DFT results

Calculations on InGaBi2 [Pmm2] with OFR2 yield a volume of 27 Å³ per atom. With PET-OMat-S (machine-learned potential), we obtain for YMn3Ga9 [C2/m] (ε_[001] = +3%, uniaxial) a volume of 16 Å³ per atom. With MACE-MPA-0 (machine-learned potential), we obtain for Ni2Cu3Pt3Al2 [Pm] a lowest optical phonon at the zone centre (negative if imaginary) of 58.21 cm⁻¹. Calculations on antiperovskite Co4N (P = 8 GPa) with DFT-PBEsol yield a calculated band gap of 0.0 eV. Calculations on HgVC4N4S4 [I-4] with MACE-MPA-0 (machine-learned potential) (remark: doubtful: it relaxed to a cell whose proportions differ from the given one's by over 8%) yield an elastic constant C44 of 4.62 GPa, a Poisson's ratio (Hill average) of 0.343, a longitudinal speed of sound in a polycrystal of 3.213 km/s, a transverse speed of sound in a polycrystal of 1.570 km/s and an elastic Debye temperature of 183.7 K. Calculations on Ag3HgSe2 [R32] with DFT-r2SCAN yield a density of states within about 0.2 eV of the Fermi level of 0.169 states/eV per atom. With PET-MAD-S 1.6 (machine-learned potential), we obtain for Ca2GeS4 [P21/m] a volume of 23 Å³ per atom. With DFT-r2SCAN, we obtain for MgZr2Pt4Zn [R3m] (R3m order with 50% unlike pairs) a density of states within about 0.4 eV of the Fermi level of 0.488 states/eV per atom and an energy relative to the R-3m order with 100% unlike pairs of 63.38 meV/atom.